Simulation summary

| formula | symmetry | system | theory | spin polarisation of the electronic states near the Fermi level [%] | largest on-site spin moment [μB] |
|---|---|---|---|---|---|
| Sc4CoCu3 | P4/mmm | (110) surface, 8.9 Å film | HSE06 | -1.21 | 1.613 |